Computed values

Mg<sub>6</sub>ZnIn intermetallic (space group P-6m2) | r²SCAN | reflectance (450 nm): 86 % | reflectance (550 nm): 84 % | reflectance (633 nm): 84 % | reflectance (650 nm): 84 %
ZrCd intermetallic (space group P4/nmm) | r²SCAN | wavelength (dip in reflectance): 410 nm | reflectance (dip in reflectance): 50 %
Hf<sub>2</sub>RhZn intermetallic (space group P4/mmm) | r²SCAN | mean Bader basin volume (Hf): 14.6 Å³ | mean Bader basin volume (Rh): 23.1 Å³ | mean Bader basin volume (Zn): 17.7 Å³
Ba5Pd2Au (space group I4/mcm) | r²SCAN | shear modulus: 7.9 GPa | Young's modulus: 21.3 GPa | Poisson ratio: 0.35 | density: 6.29 g/cm³ | hydrostatic bulk modulus: 24.1 GPa | universal anisotropy index: 0.78
Nb<sub>5</sub>Si<sub>3</sub>B (space group P6<sub>3</sub>/mcm) | r²SCAN | states at the Fermi level: 0.46 per eV per atom
Pb<sub>6</sub>PoSe<sub>5</sub> (space group C2/m) | r²SCAN+rVV10 | mean Bader basin volume (Pb): 26.3 Å³ | mean Bader basin volume (Po): 40.6 Å³ | mean Bader basin volume (Se): 32.7 Å³
PbBiO<sub>2</sub>F (space group P3m1) | r²SCAN+rVV10 | electron mass (in the ab plane): 0.50 m_e | electron mass (along c): 0.35 m_e
ordered Ba<sub>0.5</sub>Sr<sub>0.5</sub>As (space group P-62m) | r²SCAN+rVV10 | gap slope with pressure: 8.7 meV/GPa | calculated gap slope with log volume: -0.36 eV | calculated least direct gap slope with log volume: 0.47 eV | hydrostatic bulk modulus: 41.3 GPa